Crystal	Case	Theory	Remark	Result
the gas-phase reaction W(NEtMe)6 + H2O → W(NEtMe)5(OH) + HNEtMe	-	r2SCAN-D4//PBE0-D3(BJ)	not checked against measurements; the barrier from the reactants' complex may be much higher	one-step activation enthalpy at 298 K relative to the separated reactants 169.2 kJ/mol
gas-phase reaction HCl + Si(NH2)(OSiH3)3 → NH3 + SiCl(OSiH3)3	second reactant: a molecular model of an amino group on oxide; surface modeled: silicon oxynitride	PW6B95-D3(BJ)//ωB97X-D3(BJ)	not checked against measurements	singlet TS enthalpy relative to isolated reactants (T = 298 K) -1.7 kJ/mol
gas-phase reaction SeH(iPr) → SeH2 + propene	-	ωB97M-V//PBE0-D3(BJ)	not checked against measurements	ΔH‡ (298 K), one step 249.9 kJ/mol; ΔG‡ (298 K, 1 bar), one step 248 kJ/mol; ΔG‡ (500 K, 1 bar), one step 246 kJ/mol; ΔG‡ (700 K, 1 bar), one step 245 kJ/mol
gas-phase reaction BMe2(OiPr) → BHMe2 + Me2CO	-	r2SCAN-D4//PBE0-D3(BJ)	not checked against measurements	ΔH‡ (298 K), one step 193.6 kJ/mol
gas-phase reaction SiF4 + H2S → SiF3(SH) + HF	-	PBE0-D3(BJ)	not checked against measurements; the barrier from the reactants' complex may be much higher	one-step activation enthalpy at 298 K relative to the separated reactants 150.0 kJ/mol; ΔS‡ (298 K, 1 bar), one step, relative to separated reactants -134 J/(mol K)
gas-phase reaction MoOCl4 + HOSiH2OSiH2OH → MoO(OSiH2OSiH2OH)Cl3 + HCl	path: proton relay through the neighboring OH; second reactant: a molecular model of a pair of neighbouring silanols; surface modeled: silica	PBE0-D3(BJ)//ωB97X-D3(BJ)	not checked against measurements; the direct proton transfer may be lower	singlet TS enthalpy relative to isolated reactants (T = 298 K) -5.6 kJ/mol
gas-phase reaction SiF3(NHiPr) → SiF3(NH2) + propene	-	ωB97M(2)//PBE0-D3(BJ)	not checked against measurements	ΔH‡ (298 K), one step 301.1 kJ/mol
gas-phase reaction Ta(NEt2)5 + HF → TaF(NEt2)4 + HNEt2	-	ωB97M(2)//PBE0-D3(BJ)	not checked against measurements; the barrier from the reactants' complex may be much higher	one-step activation enthalpy at 298 K relative to the separated reactants 0.7 kJ/mol
the gas-phase reaction HfEtCl3 → HfHCl3 + C2H4	-	ωB97M-V//PBE0-D3(BJ) in PySCF	not checked against measurements; the saddle lies below the separated products	ΔH‡ (298 K), one step 128.1 kJ/mol
gas-phase reaction GaH2(OiPr) → GaH + iPrOH	-	r2SCAN-D4//PBE0-D3(BJ)	not checked against measurements	ΔH‡ (298 K), one step 217.7 kJ/mol
gas-phase reaction Ir(hfac)(chd) + H2 → IrH(chd) + Hhfac	chd: 1,3-cyclohexadiene, hfac: hexafluoroacetylacetonato	ωB97M(2)//PBE0-D3(BJ)	not checked against measurements; the saddle lies below the separated products; oxidative addition wasn't searched	one-step activation enthalpy at 298 K relative to the separated reactants 104.3 kJ/mol
gas-phase oxidative-addition pathway from RhCl(PF3)2 + N2H4 to Rh(NH2)2Cl(PF3)2	-	r2SCAN-D4//ωB97X-D3(BJ)	the same calculation in ωB97M-V missed its lab check on activation energies; spin-contaminated	singlet TS enthalpy relative to isolated reactants (T = 298 K) 7.0 kJ/mol
the gas-phase reaction HfCpCl3 + SiH(OSiH3)3 → HfHCpCl2 + SiCl(OSiH3)3	second reactant: a molecular model of a hydride; surface modeled: silica	PBE0-D3(BJ)//ωB97X-D3(BJ)	not checked against measurements; the saddle lies below the separated products; another of the model's groups binds in the highest saddle, which may lie too low	singlet TS enthalpy relative to isolated reactants (T = 298 K) 60.2 kJ/mol
gas-phase ligand-exchange reaction SiF4 + BH3 → SiHF3 + BH2F	-	ωB97M-V//ωB97X-D3(BJ)	not checked against measurements	singlet TS enthalpy relative to isolated reactants (T = 298 K) 57.8 kJ/mol
the gas-phase abstraction Co(tmeda)Cl2 + H → Co(CH3N(CH2)CH2CH2N(CH3)CH3)Cl2 + H2	tmeda: tetramethylethylenediamine	ωB97M-V//ωB97X-D3(BJ)	this method missed its lab check on activation energies; spin-contaminated	enthalpy of activation at 298 K (triplet pathway, from separated reactants) 68.3 kJ/mol
gas-phase reaction TaBr5 + H2S → TaBr4(SH) + HBr	-	r2SCAN-D4//PBE0-D3(BJ)	not checked against measurements; the saddle lies below the separated products; the barrier from the reactants' complex may be much higher	one-step activation enthalpy at 298 K relative to the separated reactants 16.5 kJ/mol
gas-phase reaction Cu(hfac)2 → Cu(hfac)(CF3) + CF3C(O)CHCO	hfac: hexafluoroacetylacetonate	ωB97M-V//PBE0-D3(BJ)	this method missed its lab check on main-group barriers; a bond opens before this saddle, over an unknown barrier	enthalpy of activation at 298 K for a single step 250.9 kJ/mol
gas-phase reaction MoOF4 + Si(OH)(NH2)3 → MoO(OSi(NH2)3)F3 + HF	second reactant: a molecular model of a silanol on nitride; surface modeled: silicon nitride	PBE0-D3(BJ)//ωB97X-D3(BJ)	not checked against measurements	singlet TS enthalpy relative to isolated reactants (T = 298 K) -7.4 kJ/mol
reaction of Ga(CH3)3 with CH3OH to form Ga(CH3O)(CH3)2 and CH4 in the gas phase	-	r2SCAN-D4//ωB97X-D3(BJ)	the same calculation in ωB97M-V missed its lab check on activation energies	singlet TS enthalpy relative to isolated reactants (T = 298 K) 11.5 kJ/mol
gas-phase ligand-exchange reaction AlH(CH3)2 + SiH2I2 → AlH(CH3)I + SiH2ICH3	-	PBE0-D3(BJ)//ωB97X-D3(BJ)	not checked against measurements	singlet TS enthalpy relative to isolated reactants (T = 298 K) 58.0 kJ/mol
gas-phase reaction CoCp(CO) + cyclo[NHSiH2NHSiH2] → CoH(cyclo[NSiH2NHSiH2])Cp(CO)	second reactant: a molecular model of a silazane ring of two Si; surface modeled: silicon nitride	PBE0-D3(BJ)//ωB97X-D3(BJ)	not checked against measurements; a structure keeps a stray imaginary mode	singlet TS enthalpy relative to isolated reactants (T = 298 K) 79.4 kJ/mol
gas-phase reaction Ta(NEt)(OtBu)3 → Ta(NEt)(OH)(OtBu)2 + Me2C=CH2	-	r2SCAN-D4//PBE0-D3(BJ)	not checked against measurements	ΔH‡ (298 K), one step 212.7 kJ/mol
gas-phase ligand-exchange reaction TiI4 + SiH2Cl2 → TiClI3 + SiH2ClI	-	ωB97M-V//ωB97X-D3(BJ)	not checked against measurements	singlet TS enthalpy relative to isolated reactants (T = 298 K) 103.1 kJ/mol
gas-phase reaction AlH2(NEtMe) → AlH3 + MeN=CHMe	-	CCSD(T)//PBE0-D3(BJ)	not checked against measurements; the saddle lies below the separated products	ΔH‡ (298 K), one step 145.9 kJ/mol
the gas-phase abstraction Ru(cymene)(chd) + H → Ru(cyclo[C(C(CH3)2)CHCHC(CH3)CHCH])(chd) + H2	chd: 1,3-cyclohexadiene, cymene: p-cymene	r2SCAN-D4//ωB97X-D3(BJ)	the same calculation in ωB97M-V missed its lab check on activation energies	activation enthalpy ΔH‡ at 298 K for the doublet pathway from isolated reactants -14.6 kJ/mol
gas-phase reaction Y(OMe)3 + H2O → Y(OH)(OMe)2 + MeOH	-	ωB97M(2)//PBE0-D3(BJ)	not checked against measurements; the saddle lies below the separated products; the reactants first form a complex; the barrier from the reactants' complex may be much higher	one-step activation enthalpy at 298 K relative to the separated reactants -75.0 kJ/mol
gas-phase reaction Al(OtBu)3 + NH3 → Al(NH2)(OtBu)2 + tBuOH	-	ωB97M(2)//PBE0-D3(BJ)	not checked against measurements; the saddle lies below the separated products; the reactants first form a complex; the barrier from the reactants' complex may be much higher	one-step activation enthalpy at 298 K relative to the separated reactants -30.3 kJ/mol
gas-phase reaction BiH2(NH2) → BiH + NH3	-	ωB97M-V//PBE0-D3(BJ)	not checked against measurements; the products need a change of spin	ΔH‡ (298 K), one step 157.1 kJ/mol; ΔG‡ (298 K, 1 bar), one step 156 kJ/mol; ΔG‡ (500 K, 1 bar), one step 156 kJ/mol; ΔG‡ (700 K, 1 bar), one step 156 kJ/mol
the gas-phase reaction La(NHMe)3 → LaH(NHMe)2 + HN=CH2	-	PBE0-D3(BJ)	not checked against measurements; the saddle lies below the separated products	ΔH‡ (298 K), one step 135.7 kJ/mol; S_TS − S_reactants at 298 K and 1 bar, single step 8 J/(mol K)
gas-phase reaction SiCl(CH3)3 → Si(CH2)(CH3)2 + HCl	-	r2SCAN+rVV10//PBE0-D3(BJ)	the same calculation in ωB97M-V missed its lab check on main-group barriers; the saddle lies below the separated products	enthalpy of activation at 298 K for a single step 292.9 kJ/mol
gas-phase addition MoO2(acac)2 + NH3 → MoO(acac)2(NH2)(OH)	acac: acetylacetonate	PW6B95-D3(BJ)//ωB97X-D3(BJ)	not checked against measurements	singlet TS enthalpy relative to isolated reactants (T = 298 K) 134.8 kJ/mol
the gas-phase reaction HiPr-amd → CH3CH(CH3)NC(CH3)NC(CH3)CH3 + H2	HiPr-amd: N,N'-diisopropylacetamidine	RPBE//PBE0-D3(BJ)	the same calculation in ωB97M-V missed its lab check on main-group barriers	enthalpy of activation at 298 K for a single step 190.5 kJ/mol